When ZnO, doped with 10^16.5 cm⁻³ Li, grown at 1200 °C with anion share 0.85 and 10^0 bar of hydrogen, annealed at 950 °C is calculated with VASP (PBEsol with hybrid band edges) (remark: hydrogen from H2 or its compound with the anion, whichever gives it the lower chemical potential), the 300 K Fermi level is 0.424 eV, the acceptor depth is 0.400 eV, the log10 of the compensating charge density in cm⁻³ is 16.04, the log10 of the solubility limit in cm⁻³ is 21.18 and the μ − μ_sat is -1.17 eV.
We ran our DFT code (r²SCAN) on AlN grown at 960 °C (anion share 1) with Mg at a doping level of 10^16 cm⁻³ and found that its 300 K Fermi level is 0.282 eV, its log10 of the solubility limit in cm⁻³ is 17.91 and its μ − μ_sat is -0.922 eV.
When GeO2 doped to 10^15 cm⁻³ with gallium, grown at 1100 °C in 10^0 bar of hydrogen with the anion chemical potential a fraction 1 of the way from the anion-poor to the anion-rich limit, and subsequently annealed at 1000 °C is calculated with our DFT code (r²SCAN) (remark: hydrogen from H2 or its compound with the anion, whichever gives it the lower chemical potential), the 300 K Fermi level is 0.275 eV, the acceptor depth is 0.112 eV, the log10 of the solubility limit in cm⁻³ is 20.53 and the μ − μ_sat is -2.46 eV.
We ran VASP (PBEsol with hybrid band edges) on GeO2–SnO2 alloy (45% SnO2) doped with Ga to 10^18.3 cm⁻³ and grown at 1000 °C, anion share 0.9 and a hydrogen partial pressure of 10^0 bar (remark: hydrogen from H2 or its compound with the anion, whichever gives it the lower chemical potential) and found that its 300 K Fermi level is 0.875 eV, its log10 of the compensating charge density in cm⁻³ is 18.26, its log10 of the solubility limit in cm⁻³ is 18.26 and its μ − μ_sat is 0.0191 eV.
When SnO2, doped with 10^15.2 cm⁻³ Al, grown at 800 °C with anion share 1 and 10^−1 bar of hydrogen, annealed at 750 °C is calculated with VASP (PBEsol) (remark: hydrogen from H2 or its compound with the anion, whichever gives it the lower chemical potential), the 300 K Fermi level is 0.265 eV, the acceptor depth is 0.147 eV and the μ − μ_sat is -0.663 eV.
We ran VASP (PBEsol) on GaN grown at 1050 °C (anion share 0) with Mg at a doping level of 10^16.65 cm⁻³ and found that its 300 K Fermi level is 0.272 eV and its acceptor depth is 0.218 eV.
When Zn-doped (10^18 cm⁻³) GaN alloyed with 35% AlN and grown at 1050 °C with an anion share of 0.98 is calculated with our DFT code (r²SCAN), the 300 K Fermi level is 0.235 eV.
When cubic GaN with 30% cubic AlN, doped with 10^16.5 cm⁻³ Mg, grown at 1400 °C with anion share 1 and 10^−1 bar of hydrogen, annealed at 800 °C is calculated with our DFT code (r²SCAN) (remark: hydrogen from H2 or its compound with the anion, whichever gives it the lower chemical potential), the 300 K Fermi level is 0.229 eV.